First-principles data

cubic cobalt disilicide in Fm-3m, #225, added C atom, having taken the site of one Co, which it pushed off
functional: DFT-r2SCAN
remark: another form may be the real one; probably only metastable against splitting into two defects
distance from the C defect atom to the nearest Co site of the perfect lattice: 0.62 Å

V segregant at the Ti-terminated Ru(0001)/TiN(111) coincidence interface, most stable site, one solute atom per 1.01 nm², matched at 16:13 surface cells, rotated by 13.9°, TiN strained by 0.3% and 0.3%
functional: DFT-r2SCAN
remark: an idealized interface, with no sites tried inside the TiN
shortest V-Ru distance from the solute: 2.56 Å
Bader charge of the V solute: 1.18 e
Hirshfeld magnetic moment of the V solute: 0.00 μB
Voronoi volume of the V solute: 13.4 Å³

Ta at the coincidence-site interface formed by Ru(0001) and wurtzite-type AlN(000-1) with N termination, one solute atom per 0.76 nm², matched at 4:3 surface cells, rotated by 30°, AlN strained by 0.5% and 0.5%
functional: DFT-r2SCAN
remark: not checked against measurements; an idealized interface, with no sites tried inside the AlN
segregation energy from a substitutional site in bulk Ru (negative if bound) (most stable site): -1.47 eV

hydroxylated bixbyite In2O3(111), with 3.4 bridging OH per nm², Ga atom (in CH4GaO; bonded to O and C, and to 2 O of the surface) of the adsorbed product of the step O-GaMe2* + H2O → O-GaMe(OH)* + CH4 (earlier: GaMe3 binds at O-H and loses Me as CH4), coverage 0.56 per nm²
functional: HSE06 ΔSCF on r²SCAN+rVV10 geometries
remark: not checked against measurements; the product may have lower forms
core-level Ga 2p3/2 binding-energy shift (relative to Ga bonded to 3 C in gaseous GaMe3): -1.52 eV

the reaction Ir(CH2CHCH2)3* → Ir(CH2CHCH2)2(CH2CHCH)* + H* on Ir(111) precovered with 5.6 CO per nm², 1.61 nm² cell
functional: harmonic transition-state theory on rev-vdW-DF2
remark: this method missed its lab check on clean surfaces' barriers; the barrier may be too high, as the path starts above the reactants' lowest state; any barrier to entering the layer is left out; may be too fast, as any rise to the separated fragments isn't counted
log10 of the reaction probability per collision from the gas (300 °C, if the layer doesn't block it): -0.4

gaseous c-C4F8O, name: octafluorotetrahydrofuran
functional: binary-encounter-Bethe (BEB) theory on G0W0 levels//ωB97X-D3(BJ)
remark: not checked against measurements
electron energy at the peak of the ionization cross section: 118 eV

GaN(0001) with 75 % Cl coverage relative to top-layer Ga, etch step *GaCl + *N + HF(g) + HF(g) → *GaCl-F + *N-H + HF(g), where F is shared with Ga and Ga (HF splitting its H-F bond over GaCl and N, with a second HF as the proton's relay), at a site where one N atom starts bonded to Ga at 1.93, Ga at 1.94, Ga at 1.95, Ga at 1.98 Å, 1.05 nm² cell
functional: RPBE//r²SCAN+rVV10
remark: not checked against measurements; a higher saddle may lie on the way; other bonds change too; the polar slab has an unscreened field; the saddle covers only a later part of the step
activation barrier (from the adsorbed state): 1.95 eV
transition-state energy (relative to the separated reactants): 2.25 eV
overall barrier (largest rise from any state to a later one, desorption included): 2.25 eV

the aqueous reaction NH2OH + GeH(OH)(SiH3)2 → GeH(OH)(ONH2)(SiH3) + SiH4, undissociated molecules at 1 mol/L in pure water, no explicit solvent
functional: ωB97M-V/SMD//B3LYP-D4
remark: checked against only a few measurements
Gibbs energy of reaction at 25 °C: -26.1 kJ/mol
electronic energy of reaction: -22.7 kJ/mol

tetragonal silica in P41212, #92, (001) surface, α-cristobalite structure, 20.7 Å slab, relaxed in the 1×1 cell, cut between atomic planes 0.79 Å apart, with O outermost on both sides, for the outermost O atom
functional: DFT-r2SCAN
remark: may depend on the slab's thickness; the slab may have begun to change phase, so it may depend on the thickness
outward displacement from the bulk site: -0.12 Å
lateral displacement from the bulk site: 0.26 Å
Bader charge: -1.47 e
shortest O-Si distance: 1.511 Å

monoclinic zirconia, point defect Ta(Zr), charge 0, spin 1/2, about C1 symmetry, nucleus: O with 1 Ta at 2.15 Å and 3 Zr at 2.18 to 2.29 Å, 2.15 Å from the atom with the most spin
functional: r²SCAN on HSE06 geometries
quadrupole coupling eQVzz/h of ¹⁷O: -1.11 MHz
net spin on the atom (in its Voronoi cell): 0.039 electrons

bare β-Si3N4(0001), N atom (bonded to 2 C and Hf) of intact adsorbed Hf(NEtMe)4, coverage 0.67 per nm²
functional: HSE06 ΔSCF on r²SCAN+rVV10 geometries
remark: not checked against measurements; the surface is metastable, as it has a lower form; partly dissociated, with a bond stretched by over 18%
core-level N 1s binding-energy shift (relative to N bonded to 2 C and Hf in gaseous Hf(NEtMe)4): 0.48 eV

zinc-blende indium phosphide in F-43m, #216, P(In)-N(P) complex, charge 0, atom: P with 3 P at 2.26 Å, part of the defect
functional: HSE06 ΔSCF on r²SCAN geometries
remark: such values missed their lab check, which had only other elements; one k-point can split like atoms by about 0.3 eV
core-level P 2p binding-energy shift (relative to the perfect crystal): 1.78 eV

a-GaZnO (Ga:Zn = 2:1), Ga atom (bonded to 4 O; 3.90 Å from the defect) at interstitial H (charge +1; as a hydroxyl; nearest metals Ga at 2.4 Å, Zn at 2.5 Å, Zn at 2.6 Å, Ga at 2.8 Å and Ga at 3.1 Å)
functional: DFT-r2SCAN
remark: not checked against measurements; a learned potential made the glass; without the cell's charged background, about 0.2 eV higher per unit of positive charge; with the core hole its sign may differ
initial-state Ga 1s binding-energy shift (relative to its element's mean in the defect-free film): 0.08 eV
initial-state Ga 1s binding-energy shift (relative to the same atom without the defect): 0.12 eV

non-crystalline In–Ga–Zn oxide with [In]:[Ga]:[Zn] = 2:1:3, In atom (neighbours O at 2.18, 2.20, 2.21, 2.23 and 2.33 Å; H at 1.89 Å; nearest metal Zn at 2.99 Å; 1.89 Å from the defect) at an O vacancy holding one H (charge +1; as H on metal; the missing O was bonded to 3 In; nearest metals In at 2.1 Å, In at 2.2 Å, In at 2.6 Å, Ga at 2.7 Å and Ga at 3.2 Å)
functional: DFT-r2SCAN
remark: such values missed their lab check, which had only other elements; a learned potential made the glass
quadrupole coupling C_Q of ¹¹⁵In: 156 MHz
field-gradient asymmetry η: 0.61

V_Ga near the interface of Si3N4 on polar Al0.25Ga0.75N surfaces, 5.8 Å into the Al0.25Ga0.75N from interface 1, the metal face, (0001), of Al0.25Ga0.75N against Si3N4, at a site bonded to 4 N, Fermi level at the VBM of Al0.25Ga0.75N, against α-Ga
functional: DFT-HSE06
remark: one site in one model; the defect moves or rebonds away from this site; a hybrid's energy for a metal is a doubtful reference; not checked against measurements
formation energy (charge +4): 4.63 eV
formation energy (charge +3): 4.65 eV
formation energy (charge +2): 5.77 eV
formation energy (charge +1): 6.77 eV

the gas-phase reaction MoH2Cp2 + Si(OCH3)(OSiH3)3 → MoH(OSi(OSiH3)3)Cp2 + CH4, second reactant: a molecular model of a methoxy group; surface modeled: silica
functional: ωB97M-V//ωB97X-D3(BJ)
remark: not checked against measurements
transition-state enthalpy at 298 K (relative to the separated reactants, singlet path, step 2 of 2): 74.1 kJ/mol

reaction Ru(cod)(CO)3* → Ru(CO)3* + cod* on Ru(0001) precovered with 7.5 O per nm², 1.59 nm² cell, cod: 1,5-cyclooctadiene
functional: harmonic transition-state theory on r²SCAN+rVV10//rev-vdW-DF2
remark: the same calculation in rev-vdW-DF2 missed its lab check on clean surfaces' barriers; a ligand is bound by another atom than usual; the barrier may be far too high, as the path may not begin at the reactant's lowest pose; only an estimate, as no saddle converged; may be too fast, as any rise to the separated fragments isn't counted
log10 of the forward rate constant in s⁻¹ (200 °C): -7.9
log10 of the forward rate constant in s⁻¹ (300 °C): -3.4
log10 of the forward rate constant in s⁻¹ (400 °C): -0.3

non-crystalline In–Ga–Zn oxide with [In]:[Ga]:[Zn] = 3:2:1, O atom (bonded to 3 In and 1 Ga; 2.34 Å from the defect) at interstitial H (charge -1; as H on metal; nearest metals In at 1.8 Å, In at 1.9 Å, In at 2.7 Å, In at 3.0 Å and Zn at 3.2 Å)
functional: DFT-r2SCAN
remark: such values missed their lab check; a learned potential made the glass; usually not the lowest form at this charge
quadrupole coupling C_Q of ¹⁷O: 2.68 MHz
field-gradient asymmetry η: 0.45

F at the Al/TiN coincidence phase boundary with (111) planes facing each other and Ti-terminated TiN, one solute atom per 0.90 nm², matched at 13:12 surface cells, rotated by 16.1°, TiN strained by -1.7% and -1.7%
functional: DFT-r2SCAN
remark: not checked against measurements; an idealized interface, with no sites tried inside the TiN; the conductor would break within itself first; the fracture surfaces are metastable
free-surface segregation energy from its most stable form, off the lattice sites beside an empty Al site, in bulk Al (negative if bound) (solute on the Al fracture surface): -1.97 eV

rhombohedral aluminum fluoride, point defect Se(F)
functional: DFT-HSE06
remark: not checked against measurements
zero phonon line (hole capture at charge -1): 6.73 eV
relaxation energy (hole capture at charge -1): 1.51 eV
mean phonon energy (hole capture at charge -1): 67 meV
lower bound on the Huang Rhys factor (hole capture at charge -1): 22.4
classical barrier to nonradiative capture (hole capture at charge -1): 4.52 eV
emission peak if radiative (hole capture at charge -1): 5.22 eV

a-InZnO (In:Zn = 2:1), In atom (bonded to 4 O at 2.04 to 2.09 Å), defect-free, quenched sample 7
functional: HSE06 on r²SCAN geometries
remark: such values missed their lab check, which had only other elements; a learned potential made the glass
quadrupole coupling C_Q of ¹¹⁵In: 125 MHz

gaseous La(C12H22NO2)3 (C12H22NO2 has SMILES CCC(C=C([O-])C(C)(C)C)=NCCOC), from the crystal with space group P-1, 2 formula units per primitive cell, hypothetical packing copied from the Nd analogue
functional: rev-vdW-DF2
dipole moment: 2.20 D
mean La-O bond length: 2.534 Å
mean La-N bond length: 2.641 Å

F2 adsorbed on bare AlN(10-10), coverage 1.08 per nm², reacted: split into 2 × F (on Al), 1 F-F bond opened
functional: r²SCAN+rVV10
shortest bond from adsorbate F to surface Al: 1.67 Å

Si diffusion along the Σ5(310)[001] STGB in fcc Rh
functional: RPBE
remark: the same calculation in r2SCAN missed its lab check
segregation energy from its most stable site in bulk Rh (negative if bound): -0.67 eV